Computed values

formula	space group	case	functional	mean atomic volume [Å³ per atom]
MgZnSSe	R3m, rhombohedral	biaxial ε$_{∥}$ = +1%, (10$\bar{1}$0) plane	GGA-PBEsol	22.8
HfTiZr4Si4	P4/m	-	GGA-PBEsol	17.6